Simulation summary

Q: What does HSE06 give for the (010) face of monoclinic Y6CuSe3S2 in C2/m, #12 (17.8 Å film) (remark: doubtful: it includes the strain energy of another functional's geometry)?
A: The specific surface energy is 0.96 J/m2.

Task: estimate the LDA result for the (10-10) face of hexagonal NbMn2 in P63/mmc, #194 (8.2 Å film) (remark: doubtful: it includes the strain energy of another functional's geometry).
Answer: specific surface energy 3.66 J/m2

Task: estimate the r²SCAN+SOC result for the (100) face of tetragonal Mg6RhAg in I4/mmm, #139 (6.8 Å film) (remark: doubtful: it includes the strain energy of another functional's geometry).
Answer: specific surface energy 0.96 J/m2

Task: estimate the rMS-RPBEl result for the (110) surface of WN in Pm-3m (9.6 Å film) (remark: doubtful: it includes the strain energy of another functional's geometry).
Answer: specific surface energy 3.39 J/m2

Q: What does r²SCAN+SOC give for the (110) face of B19 WIr (3.5 Å film)?
A: The specific surface energy is 3.33 J/m2.

Task: estimate the PBEsol result for the (110) face of tetragonal Ti4AuZn in P4/mmm, #123 (6.4 Å film).
Answer: specific surface energy 2.13 J/m2

Task: estimate the r²SCAN result for the (11-20) surface of RuO3 in P6322 (7.1 Å film).
Answer: specific surface energy 0.70 J/m2

Task: estimate the HSE06 result for the (001) surface of Zr3CoGe2 in Pnma (15.6 Å film) (remark: doubtful: it includes the strain energy of another functional's geometry).
Answer: specific surface energy 1.90 J/m2

Task: estimate the HSE06 result for the (110) face of tetragonal Au5Cu in P4/mmm, #123 (6.1 Å film) (remark: doubtful: it includes the strain energy of another functional's geometry).
Answer: specific surface energy 1.03 J/m2

Task: estimate the r²SCAN result for the (110) surface of Sn2Zr3Se8 in C2/m (13.3 Å film).
Answer: specific surface energy 0.36 J/m2

Task: estimate the r²SCAN+SOC result for the (110) face of cubic AgInBi in F-43m, #216 (12.0 Å film).
Answer: specific surface energy 0.40 J/m2

Task: estimate the r²SCAN result for the (110) face of cubic Rh2ZnGe in Fm-3m, #225 (10.6 Å film).
Answer: specific surface energy 1.24 J/m2

Task: estimate the HSE06 result for the (11-20) face of hexagonal MnPtGe in P-6m2, #187 (10.6 Å film) (remark: doubtful: it includes the strain energy of another functional's geometry).
Answer: specific surface energy 1.19 J/m2

Task: estimate the LDA result for the (010) face of orthorhombic Zr2ZnSi in Amm2, #38 (3.8 Å film) (remark: doubtful: it includes the strain energy of another functional's geometry).
Answer: specific surface energy 2.23 J/m2

Task: estimate the PBEsol result for the (001) face of monoclinic CsKO in C2/m, #12 (6.8 Å film).
Answer: specific surface energy 0.16 J/m2

Q: What does HSEsol give for the (110) face of tetragonal Al2CO (aluminum monoxycarbide) in I-42d, #122 (6.2 Å film) (remark: doubtful: it includes the strain energy of another functional's geometry)?
A: The specific surface energy is 1.91 J/m2.

Task: estimate the HSE06 result for the (10-10) face of trigonal AuCu2InSn4 in P-3m1, #164 (11.3 Å film) (remark: doubtful: it includes the strain energy of another functional's geometry).
Answer: specific surface energy 0.56 J/m2

Task: estimate the r²SCAN+rVV10 result for the (10-10) surface of La3Pt2NiSn3 in P-62m (13.1 Å film).
Answer: specific surface energy 1.34 J/m2

Task: estimate the SG4 result for the (010) surface of VW2GeSi5 in Fmm2 (6.8 Å film) (remark: doubtful: it includes the strain energy of another functional's geometry).
Answer: specific surface energy 2.70 J/m2

Task: estimate the LDA result for the (100) face of tetragonal TiVGe in P4/nmm, #129 (10.6 Å film) (remark: doubtful: it includes the strain energy of another functional's geometry).
Answer: specific surface energy 2.78 J/m2

Task: estimate the SOGGA result for the (110) surface of Co2CuAl3 in P4/mmm (10.0 Å film) (remark: doubtful: it includes the strain energy of another functional's geometry).
Answer: specific surface energy 2.21 J/m2

Q: What does LDA give for the (0001) face of rhombohedral Sc2Pd2Sn in R-3m, #166 (14.7 Å film) (remark: doubtful: it includes the strain energy of another functional's geometry)?
A: The specific surface energy is 1.52 J/m2.

Q: What does HSE06 give for the (11-20) surface of TiNbMo2N4 in P-6m2 (4.3 Å film) (remark: doubtful: it includes the strain energy of another functional's geometry)?
A: The specific surface energy is 2.82 J/m2.

Task: estimate the WC result for the (110) face of tetragonal MoIr2Al in P4/mmm, #123 (4.0 Å film) (remark: doubtful: it includes the strain energy of another functional's geometry).
Answer: specific surface energy 2.90 J/m2

Task: estimate the MACE-MPA-0 (machine-learned potential) result for the (110) face of B2 iron monosilicide (17.4 Å film).
Answer: specific surface energy 1.73 J/m2

Task: estimate the r²SCAN result for the (100) face of tetragonal ZrCuGeAs in P4/nmm, #129 (7.4 Å film).
Answer: specific surface energy 1.55 J/m2

Task: estimate the HSE06 result for the (100) face of monoclinic In2Ga2S5Se in C2, #5 (9.3 Å film) (remark: doubtful: the cells may differ in a second way, such as a distortion that only some of them made, so their differences needn't come from the stated change).
Answer: specific surface energy -0.05 J/m2

Task: estimate the MS0 result for the (100) face of tetragonal LaIr2GeP in P4/nmm, #129 (6.2 Å film) (remark: doubtful: it includes the strain energy of another functional's geometry).
Answer: specific surface energy 1.32 J/m2

Task: estimate the PBEsol result for the (11-20) face of rhombohedral CsScS2 in R3m, #160 (17.2 Å film).
Answer: specific surface energy 0.41 J/m2

Task: estimate the LDA result for the (110) face of tetragonal ordered Mg0.8Zn0.2In in P4/mmm, #123 (8.9 Å film) (remark: doubtful: it includes the strain energy of another functional's geometry).
Answer: specific surface energy 0.69 J/m2

Task: estimate the PBEsol result for the (100) face of tetragonal Ta3Al2 in P4/mbm, #127 (17.3 Å film).
Answer: specific surface energy 2.85 J/m2

Q: What does optB88-vdW give for the (110) face of tetragonal Sc5Co4Cu in P4/mmm, #123 (4.3 Å film) (remark: doubtful: it includes the strain energy of another functional's geometry)?
A: The specific surface energy is 1.75 J/m2.